formula	symmetry	system	functional	remark	result
h-BN	P63/mmc	Al on B's site next to N on B's site, at the measured lattice, charge +2, C1 symmetry, atom: the defect's N, with 3 N as neighbours	HSE06	-	highest single-atom vibrational wavenumber with all other atoms frozen 1203 cm^-1
monoclinic HfO2	P21/c	C on O's site next to La on Hf's site, charge 0, at a 4-fold site of O, C1 symmetry, atom: the defect's C, with 1 O, 3 Hf and 1 La as neighbours	r²SCAN	-	highest single-atom vibrational wavenumber with all other atoms frozen 805 cm^-1; Einstein wavenumber along the intermediate principal axis (all other atoms fixed) 786 cm^-1; lowest vibrational wavenumber from the single-atom partial Hessian (all other atoms frozen) 447 cm^-1
4H-SiC	P63mc	B on C's site next to S on C's site, 4H polytype, charge 0, C1 but nearly Cs symmetry, atom: the defect's B, with 4 Si as neighbours	PBEsol at r²SCAN's lattice	-	highest single-atom vibrational wavenumber with all other atoms frozen 845 cm^-1
zinc-blende InP	F-43m	Be on In's site next to P on In's site, charge -1, Cs symmetry, atom: the defect's P, with 4 P as neighbours	r²SCAN	further local modes may be missing; the cell may be too small	highest single-atom vibrational wavenumber with all other atoms frozen 270 cm^-1; Einstein wavenumber along the intermediate principal axis (all other atoms fixed) 260 cm^-1; lowest vibrational wavenumber from the single-atom partial Hessian (all other atoms frozen) 239 cm^-1
m-O₂Zr	-	Cl incorporated on the O sublattice adjacent to Sr incorporated on the Zr sublattice, charge +4, at a 3-fold site of O, C1 symmetry, atom: the defect's Cl, with 2 O, 3 Zr and 1 Sr as neighbours	HSE06 at r²SCAN's lattice	-	highest single-atom vibrational wavenumber with all other atoms frozen 510 cm^-1